tetragonal Cs2N4TiW in I-4
functional: r²SCAN
net magnetic moment: 0.0 μB/atom

cubic Ho2InLi in Fm-3m
functional: PET-OMat
rise of pressure for each kelvin at fixed volume and 300 K by a learned potential: 1.74 MPa/K

Cs2LiAlH6 in Fm-3m
functional: r²SCAN+rVV10
net magnetic moment: 0.0 μB/atom

tetragonal I2InK in P4/mmm
functional: r²SCAN
density: 4.40 g/cm³
cohesive energy: 2.50 eV/atom

tetragonal Mo2SnTi in I4/mmm
functional: r²SCAN
density: 8.78 g/cm³
energy above competing phases: 322 meV/atom
cohesive energy: 4.67 eV/atom
states at Fermi level: 1.16 per eV per atom

tetragonal potassium bisulfide (KHS) in P4/nmm
functional: r²SCAN
volume: 22 Å³/atom

Ba2AlNbO6 in Fm-3m, temperature: 600, bands: hse06, carriers: electrons, doping: 21
functional: AMSET (r²SCAN's bands fitted to HSE06's, with spin-orbit coupling)
Seebeck coefficient with 10²¹ electrons per cm³ at 600 K by AMSET: -157 μV/K
peak power factor with electrons at 600 K by AMSET: 54.9 μW/(cm K²)
peak figure of merit with electrons at 600 K for an assumed lattice: 1.39

orthorhombic Al3CLiO3 in Cmc21
functional: r²SCAN
net magnetic moment: 0.0 μB/atom

orthorhombic bismuth iodide (BiI3) in Pnma
functional: r²SCAN+D4
net magnetic moment: 0.0 μB/atom

Sr2CaNiSi in P-6m2
functional: GGA-PBEsol
volume: 32 Å³/atom

NaOH in Cm
functional: r²SCAN
static dielectric constant: 7

orthorhombic CsO2Sc in Pna21, temperature: 300
functional: Boltzmann equation in PET-MAD, on a structure that the potential relaxed and DFT didn't
mean width of the phonons, as a share of their frequency, at 300 K by the Boltzmann equation in a learned potential: 10.0 %

orthorhombic H4Ti3Zr in Pmmm, element: H
functional: a learned potential, harmonic, on a structure that the potential relaxed and DFT didn't
lowest optical phonon at Γ (negative if imaginary) by a learned potential: 109 cm⁻¹
highest phonon at Γ without the LO shift by a learned potential: 1445 cm⁻¹
lowest phonon among the waves that double the cell (negative if imaginary) by a learned potential: 63 cm⁻¹
most imaginary phonon (negative, or 0 if there is none) by a learned potential: 0 cm⁻¹
top of the phonon spectrum by a learned potential: 1450 cm⁻¹
mean phonon frequency by a learned potential: 759 cm⁻¹

tetragonal Hf2OsRe2W in P4/mmm
functional: r²SCAN
formation energy: -0.4 eV/atom

monoclinic PRuSe in P21/c
functional: HSE
theoretical least direct gap: 1.49 eV

ZrSiTe in P4/nmm
functional: r²SCAN
phonon-limited resistivity at 300 K along the best direction: 13.14 μΩ cm
ratio of the highest to the lowest resistivity by direction: 12.77
phonon-limited resistivity at 77 K by Ziman's formula in r2SCAN: 2.03 μΩ cm
rise of the phonon-limited resistivity with temperature at 300 K in r2SCAN: 0.394 % per K
Drude lifetime of the electrons at 300 K in r2SCAN: 21.1 fs
plasma energy in r2SCAN: 3.50 eV